Computed values

With rev-vdW-DF2, we obtain for the band of the antisymmetric C-H stretch of CH3 bonded to Si (6 modes per cell) at the reacting site after the step O-H* + SiMe3Cl → O-SiMe3* + HCl on amorphous SiO2 with 4.1 OH per nm² (1.5 nm² cell) (remark: such values missed their lab check in r2SCAN+rVV10; one small patch, and a learned potential made the glass; the product may have lower forms) an intensity-weighted band centre (harmonic) of 3009 cm-1.

Calculations on C on O's site next to Si on Hf's site in monoclinic HfO2 [P21/c] (charge +3, at a 3-fold site of O, C1 symmetry, local vibrational mode: the 2nd highest of 2, mainly a stretch of O-C) with PBEsol at r²SCAN's lattice (remark: its lab check passed, but had no case like this) yield a harmonic vibrational frequency of 1083 cm-1.

With r²SCAN+rVV10, we obtain for the band of the skeletal bend at N bonded to two C and Hf (mixed with the skeletal bend at Hf bonded to three N and O; rock of CH3 bonded to C; 2 modes per cell) at the reacting site after the step O-H* + Hf(NEtMe)4 → O-Hf(NEtMe)3* + HNEtMe on Ge(100)-(2×1), with one OH and one H on each dimer, and every OH on the same side of the row (1.3 nm² cell) (remark: the product may have lower forms) an intensity-weighted band centre (harmonic) of 447 cm-1 and a harmonic wavenumber after deuteration (H → D) of 397 cm-1.

With DFT-PBEsol, we obtain for the band of the antisymmetric deformation of CH3 bonded to Si (6 modes per cell) at the reacting site after the step Si-H* + SiMe3(NMe2) → Si-SiMe3* + HNMe2 on H-saturated Si0.5Ge0.5(100)-(2×1) with one H per dimerized surface atom (1.2 nm² cell) (remark: one random arrangement of the alloy; the product may have lower forms) an intensity-weighted band centre (harmonic) of 1374 cm-1.

Calculations on gaseous SbF2Cl⁺ (doublet, cation of: chlorodifluoroantimony) with ωB97X-D3(BJ) yield a harmonic vibrational frequency of mode 1 of 6 (ascending order) of 133 cm-1, a harmonic vibrational frequency of mode 2 of 6 (ascending order) of 166 cm-1, a harmonic vibrational frequency of mode 3 of 6 (ascending order) of 197 cm-1, a harmonic vibrational frequency of mode 4 of 6 (ascending order) of 405 cm-1, a harmonic vibrational frequency of mode 5 of 6 (ascending order) of 715 cm-1 and a harmonic vibrational frequency of mode 6 of 6 (ascending order) of 722 cm-1.

Calculations on the band of the wag of NH2 bonded to two Si (one mode per cell) at the reacting site before the step N-MoCl4* + NH3 → N-MoCl3(NH2)* + HCl (earlier: MoCl5 binds at N-H and loses Cl as HCl; one surface proton had also moved) on β-Si3N4(0001) with 6.0 NH2 and 6.0 NH per nm² (1.5 nm² cell) with r²SCAN+rVV10 (remark: such values missed their lab check in r2SCAN+rVV10) yield a harmonic frequency of 1245 cm-1 and a harmonic wavenumber after deuteration (H → D) of 956 cm-1.

With rev-vdW-DF2, we obtain for the band of the symmetric C-H stretch of CH3 bonded to Si (one mode per cell) at the reacting site after the step SiH3CH3(g) → SiH2CH3* + H* (at two bonded surface atoms (bare Si and bare Si)) on otherwise H-covered Si(110) (1.3 nm² cell) (remark: the product may have lower forms) a harmonic frequency of 2937 cm-1.

Calculations on Zn-site Al in InGaZnO4 [P2/m] (Ga and Zn ordered in rows, charge +1, Cs symmetry, local vibrational mode: the highest of 2) with RPBE at r²SCAN's lattice (remark: its lab check passed, but had no case like this; may lie within the host's longitudinal optical band) yield a harmonic vibrational frequency of 725 cm-1.